Simulation summary

Compound & Case & Method & Remark & ⁹¹Zr quadrupole coupling constant CQ [MHz] \\
\hline
monoclinic zirconium dioxide & titanium–vacancy complex (TiZr–VO), charge -1, spin 1/2, on the O site with 3 Zr at a mean 2.09 Å, about C1 symmetry, nucleus: Zr with 6 O at 2.04 to 2.29 Å, 3.85 Å from the atom with the most spin & PBEsol on HSE06 geometries & not checked against measurements; the sign means little, as η is near 1 & 39.5 \\